Simulation summary

* GaAlSb2 (#115), Ru-for-Al substitution (Ru_Al), chemically ordered alloy: DD-RSH-CAM (remark: spin-orbit coupling matters here, and is left out; less sure for a partly filled d or f shell; a charge may not be stable) double acceptor level (-/2-) above Ev 0.96 eV, double acceptor level (-/2-) below Ec 0.20 eV
* Al8SbAs7 (#216), N interstitial defect (N_i), chemically ordered alloy: HSE06 (remark: a lower state may be missing; this method missed its lab check) donor level (+/0) above Ev 0.23 eV, donor level (+/0) below Ec 1.44 eV, acceptor level (0/-) above Ev 1.17 eV, acceptor level (0/-) below Ec 0.49 eV, transition level (-/3-) above Ev 1.20 eV, transition level (-/3-) below Ec 0.46 eV
* InAl3P4 (#215), Ce-for-Al substitution (Ce_Al), chemically ordered alloy: G0W0@r2SCAN + r2SCAN relaxation energies (remark: less sure for a partly filled d or f shell; the host's gap may be too narrow; a doubtful quasiparticle; not converged with the cell's size; not checked against measurements) donor level (+/0) above Ev 0.71 eV
* quartz (silicon dioxide) (#154), B-for-Si substitution next to a N-for-O substitution (B_Si–N_O), lowest-energy configuration for each charge state: HSE06 (remark: the spin is unsure; not checked against measurements) acceptor level (0/-) above Ev 3.43 eV, linear pressure coefficient of ε(0/-1) − E_VBM -29 meV/GPa, shift per unit pressure of the (0/-1) trap depth measured from the conduction band edge, EC − ET 134 meV/GPa
* rock-salt lead(II) selenide, Br-for-Se substitution (Br_Se): DD-RSH-CAM + a hydrogenic model with r2SCAN's band mass (remark: spin-orbit coupling matters here, and is left out; this method missed its lab check) donor level (+/0) above Ev 0.54 eV, donor level (+/0) below Ec 0.00 eV
* wurtzite GaN (P63mc), Be on Ga's site next to Fe on Ga's site, in its lowest form at each charge: HSE06 (remark: its two charges lie on unlike sites or axes; not checked against measurements) donor level (+/0) above Ev 0.01 eV, linear pressure coefficient of ε(+1/0) − E_VBM 7 meV/GPa, shift per unit pressure of the (+1/0) trap depth measured from the conduction band edge, EC − ET 31 meV/GPa
* corundum (aluminium oxide), Cl-for-O substitution next to a Ge-for-Al substitution (Cl_O–Ge_Al), lowest-energy configuration for each charge state: r2SCAN (remark: not checked against measurements) double acceptor level (-/2-) above Ev 6.78 eV, linear pressure coefficient of ε(-1/-2) − E_VBM 34 meV/GPa, shift per unit pressure of the (-1/-2) trap depth measured from the conduction band edge, EC − ET 16 meV/GPa
* MgO (magnesia), Ge-for-Mg substitution (Ge_Mg), total magnetic moment 0 μB for q = +2 and 1 μB for q = +1: HISS (remark: one charge is never the lowest (negative U); this method missed its lab check) double donor level (2+/+) above Ev 5.38 eV, double donor level (2+/+) below Ec 2.43 eV
* Ir interstitial in a-GeSe2, averaged over the lowest-energy site in each cell: r2SCAN (remark: not checked against measurements; a learned potential made the glass; the guest binds to a flaw of the glass in some cells; inside a band) double donor level (2+/+) above Ev -0.48 eV
* AlN (aluminum nitride), Ca-for-Al substitution next to a H interstitial defect (Ca_Al–H_i), total magnetic moment 1 μB for q = -1 and 0 μB for q = -2: DD-r2SCAN (remark: one charge is never the lowest (negative U); the pair isn't bound at some charges) double acceptor level (-/2-) above Ev 3.31 eV, double acceptor level (-/2-) below Ec 3.34 eV
* monoclinic HfO2 (P21/c), F on O's site next to Lu on Hf's site, in its lowest form at each charge: HSEsol (remark: one charge would lose its carrier to a band; not checked against measurements) acceptor level (0/-) above Ev 5.66 eV, linear pressure coefficient of ε(0/-1) − E_VBM 25 meV/GPa, shift per unit pressure of the (0/-1) trap depth measured from the conduction band edge, EC − ET -14 meV/GPa
* sp²-bonded a-BN with one extra Ge atom, averaged over the lowest-energy site in each cell: PBEsol on r2SCAN geometries (remark: not checked against measurements; the glass is a bond-switching model; the guest binds to a flaw of the glass in some cells) transition level (2+/0) above Ev 0.33 eV
* HfZrO4 (HZO) (#7), Mg-for-Hf substitution next to an O vacancy defect (Mg_Hf–v_O), on the O sublattice with 2 Hf and 1 Zr neighbours, average bond length 2.11 Å, total magnetization 0 μB for q = +2 and 1 μB for q = +1: HISS (remark: one charge is never the lowest (negative U); this method missed its lab check) double donor level (2+/+) above Ev 1.77 eV, double donor level (2+/+) below Ec 4.72 eV
* Ni_Mo–H_ad complex in free-standing monolayer 2H-MoS2: r2SCAN+rVV10 + SOC (remark: such values missed their lab check) donor level (+/0) above Ev 0.32 eV, donor level (+/0) below Ec 1.41 eV, vacuum-aligned ε(+1/0) -5.81 eV, acceptor level (0/-) above Ev 1.19 eV, acceptor level (0/-) below Ec 0.54 eV, vacuum-aligned ε(0/-1) -4.94 eV
* cristobalite-like germanium diselenide (#122), Te-for-Se substitution (Te_Se): HSE06 (remark: the host's gap may be too narrow) donor level (+/0) above Ev 0.15 eV, donor level (+/0) below Ec 2.30 eV
* CdTe (cadmium telluride), Si interstitial defect (Si_i): r2SCAN+rVV10 with HSE06 band edges (remark: a lower state may be missing; spin-orbit coupling matters here, and is left out) transition level (2+/0) above Ev 1.05 eV, transition level (2+/0) below Ec 0.52 eV
* rutile germanium oxide (#136), Al-for-Ge substitution next to an Al-for-Ge substitution (Al_Ge–Al_Ge), lowest-energy configuration for each charge state: DD-r2SCAN (remark: the pair may not be bound; not checked against measurements) double acceptor level (-/2-) above Ev 1.54 eV, linear pressure coefficient of ε(-1/-2) − E_VBM 3 meV/GPa, shift per unit pressure of the (-1/-2) trap depth measured from the conduction band edge, EC − ET 49 meV/GPa
* luzonite Ga3AlAs4 (#215), P-for-Al substitution (P_Al), chemically ordered alloy: r2SCAN with HSE06 band edges (remark: a charge may not be stable) acceptor level (0/-) above Ev 1.65 eV, acceptor level (0/-) below Ec 0.02 eV
* Sn_i in a-C:H with 36 at.% H, averaged over the lowest-energy site in each cell: r2SCAN (remark: not checked against measurements; the glass is a bond-switching model; charge or spin leaves the guest in some cells; inside a band) double donor level (2+/+) above Ev -1.19 eV, donor level (+/0) above Ev -0.06 eV
* Si (silicon), substitutional Au next to substitutional Bi (Au_Si–Bi_Si), total magnetic moment 0 μB for q = 0 and 1 μB for q = -1: HSE06 (remark: the spin is unsure) acceptor level (0/-) above Ev 0.72 eV, acceptor level (0/-) below Ec 0.42 eV
* InAl3As4 (#215), H-for-As substitution (H_As), chemically ordered alloy: DD-RSH-CAM (remark: a charge may not be stable) acceptor level (0/-) above Ev 1.60 eV, acceptor level (0/-) below Ec 0.66 eV, double acceptor level (-/2-) above Ev 1.83 eV, double acceptor level (-/2-) below Ec 0.42 eV
* hexagonal lanthanum(III) oxide (#164), Zr-for-La substitution next to an O vacancy defect (Zr_La–v_O), lowest-energy configuration for each charge state: r2SCAN (remark: not checked against measurements) triple donor level (3+/2+) above Ev 3.19 eV, linear pressure coefficient of ε(+3/+2) − E_VBM -32 meV/GPa, shift per unit pressure of the (+3/+2) trap depth measured from the conduction band edge, EC − ET 34 meV/GPa
* Mg interstitial in a-Na2Si2O5, averaged over the lowest-energy site in each cell: HSE06 on r2SCAN geometries (remark: not checked against measurements; a learned potential made the glass; a charge between them is left out, as it didn't stay on the guest) transition level (2+/0) above Ev 4.40 eV
* Ti interstitial in a-Si2N2O, averaged over the lowest-energy site in each cell: r2SCAN+rVV10 on r2SCAN geometries (remark: not checked against measurements; a learned potential made the glass; the guest binds to a flaw of the glass in some cells) double donor level (2+/+) above Ev 0.81 eV, donor level (+/0) above Ev 2.22 eV
* MgZn3Se4 (#215), Ar interstitial defect (Ar_i), chemically ordered alloy: HSE06 (remark: the carriers may be the host's own; a lower state may be missing; the guest may have taken a host atom's site; the host's gap may be too narrow; this method missed its lab check) transition level (2+/0) above Ev 0.74 eV, transition level (2+/0) below Ec 1.90 eV
* zircon-type ZrSiO4, Pd interstitial defect (Pd_i): HSE06 (remark: a lower state may be missing; less sure for a partly filled d or f shell; the host's gap may be too narrow; this method missed its lab check) donor level (+/0) above Ev 3.50 eV, donor level (+/0) below Ec 2.95 eV, transition level (0/2-) above Ev 5.46 eV, transition level (0/2-) below Ec 1.00 eV
* BiSbTe3 (#10), Cd-for-Sb substitution (Cd_Sb), chemically ordered alloy: HSE06 + a hydrogenic model with r2SCAN's band mass (remark: an unsure finite-size correction; spin-orbit coupling matters here, and is left out; this method missed its lab check) acceptor level (0/-) above Ev 0.00 eV, acceptor level (0/-) below Ec 0.63 eV
* Nb atom at an interstitial site inside a suspended 2H-WSe2 monolayer: r2SCAN+rVV10 + SOC (remark: the same atoms are lower as another defect; such values missed their lab check) donor level (+/0) above Ev 0.65 eV, donor level (+/0) below Ec 0.76 eV, vacuum-aligned ε(+1/0) -4.44 eV, acceptor level (0/-) above Ev 1.20 eV, acceptor level (0/-) below Ec 0.21 eV, vacuum-aligned ε(0/-1) -3.89 eV
* 4H-SiC (P63mc), Cl on C's site next to Ga on Si's site, in its lowest form at each charge: r2SCAN (remark: its two charges lie on unlike sites or axes; not checked against measurements) double donor level (2+/+) above Ev 1.67 eV, linear pressure coefficient of ε(+2/+1) − E_VBM 7 meV/GPa, shift per unit pressure of the (+2/+1) trap depth measured from the conduction band edge, EC − ET -5 meV/GPa
* β-Ga2O3 (C2/m), Mg on Ga's site next to a vacancy of Ga, on the Ga site with 4 O neighbours at a mean 1.84 Å and the Ga site with 4 O neighbours at a mean 1.84 Å, net spin 1 μB at charge +1 and 2 μB at charge 0, in a metastable form at charge 0: HSE06 (remark: the same atoms are lower as another defect; one charge is never the lowest (negative U); the pair isn't bound at some charges) donor level (+/0) above Ev 1.69 eV, donor level (+/0) below Ec 2.52 eV
* InSb (indium(III) antimonide), C interstitial defect (C_i): HSE06 (remark: an unsure finite-size correction; a lower state may be missing; spin-orbit coupling matters here, and is left out; this method missed its lab check) donor level (+/0) above Ev 0.36 eV, donor level (+/0) below Ec 0.00 eV